Calculated properties

gas-phase reaction MoHCl3(NCMe)2 → MoCl2(NCMe)2 + HCl, NCMe: acetonitrile by ωB97M(2)//PBE0-D3(BJ) (remark: not checked against measurements) => reaction enthalpy at 298 K 94.0 kJ/mol